Calculated properties

F-terminated m-ZrO2(-111) (18.0 F nm⁻²), ligand transfer F* + SiCl2(CH3)2 → Cl* + SiFCl(CH3)2, which hands Cl to a top Zr atom (originally bonded to 5 F and 3 O), surface unit cell of 1.33 nm² by r²SCAN+rVV10 (remark: the starting site has a lower form; the surface is metastable, as it has a lower form) -> r(Cl-Zr) at the TS, bond formed 2.60 angstrom, r(Si-F) at the TS, bond formed 1.83 angstrom, silicon-chlorine distance in the transition-state geometry, for the bond that breaks 2.57 angstrom, fluorine-zirconium distance in the transition-state geometry, for the bond that breaks 2.12 angstrom, lower bound for the TS imaginary mode (magnitude) 127 1/cm
β-ZrF4(100), ligand transfer F* + AlCl2(CH3) → Cl* + AlFCl(CH3), which hands Cl to a top Zr atom (originally bonded to 6 F), 1.54 nm² cell by r²SCAN+rVV10 -> r(Cl-Zr) at the TS, bond formed 2.43 angstrom, r(Al-F) at the TS, bond formed 1.80 angstrom, aluminum-chlorine distance in the transition-state geometry, for the bond that breaks 2.86 angstrom, fluorine-zirconium distance in the transition-state geometry, for the bond that breaks 2.15 angstrom, lower bound for the TS imaginary mode (magnitude) 56 1/cm